Calculated properties

wurtzite zinc oxide, B dopant on a Zn site, +1 charge state, 1 × 10²⁰ defects per cm³, excluding scattering by free carriers, isotropic average by PBEsol (partly with r²SCAN force constants) + T-matrix and Boltzmann transport (remark: the same calculation in r2SCAN missed its lab check on dopants that give free carriers; the defect's scattering is probably a little low) -> 200 K lattice thermal conductivity 52.8 W/m-K, 400 K lattice thermal conductivity 25.6 W/m-K, 600 K lattice thermal conductivity 16.2 W/m-K